First-principles data

- orthorhombic sodium hydrogen cyanamide (space group Pbcm): r2SCAN static dielectric constant κ 5.8
- Cd5Te4Cl2 (space group R3m): r2SCAN+rVV10 net magnetic moment μ 0.00 μB per atom